Computed values

HSE06 run on La3Ru2Cu4 (C2/m), (001) surface, 8.0 Å film (remark: doubtful: it includes the strain energy of another functional's geometry) finished: surface energy = 0.93 J/m²
PBEsol run on WAlN2 (P3m1), (11-20) surface plane, film 4.5 angstroms in thickness finished: surface energy = 1.93 J/m²
r²SCAN run on Ta2Pt (I4/mcm), (101) surface plane, film 12.0 angstroms in thickness finished: surface energy = 2.71 J/m²
WC run on Ti3Ru3Ni2Al2 (Amm2), (010) surface plane, film 4.1 angstroms in thickness (remark: doubtful: it includes the strain energy of another functional's geometry) finished: surface energy = 2.44 J/m²
r2SCAN+rVV10+SOC run on Ta3Al (Cmcm), (010) surface, 9.5 Å film (remark: doubtful: it includes the strain energy of another functional's geometry) finished: surface energy = 3.01 J/m²
r²SCAN run on TlCdInBr6 (P312), (11-20) surface plane, film 14.0 angstroms in thickness finished: surface energy = 0.14 J/m²
PBEsol run on HgZn4S3Se2 (Imm2), (100) surface plane, film 5.9 angstroms in thickness finished: surface energy = 0.45 J/m²
MACE-MPA-0 (machine-learned potential) run on TiFe2Al5 (I4/mmm), (100) surface, 5.9 Å film finished: surface energy = 1.77 J/m²